1. Lu-doped monoclinic Hf0.5Zr0.5O2 (P21/c) with Lu on 18.8% of cation sites and charge-compensating vacancies on 4.69% of O sites, 0 GPa, Hf13Zr13Lu6O61 quasirandom supercell, single configuration: r2SCAN+rVV10 (remark: the monoclinic phase is strongly distorted) mean Z* of Lu 3.84 e, mean Z* of Hf 5.07 e, mean Z* of Zr 5.13 e, mean Z* of O -2.55 e
2. 4H-silicon carbide, beryllium-for-carbon substitution (Be_{C}), 4H, C(k) site, q = +4, off-center Be (vacancy-interstitial-like), no phonon-carrier scattering, n_def = 1×10²⁰ cm⁻³, orientational average: PBEsol (partly with r2SCAN force constants) + T-matrix and Boltzmann transport (remark: the same calculation in r2SCAN missed its lab check on dopants that give free carriers; the defect's scattering is probably a little low; from a small supercell, whose images affect the defect strongly) κL reduction at 300 K 59 %, additional thermal resistivity at 300 K 3.3 m K/kW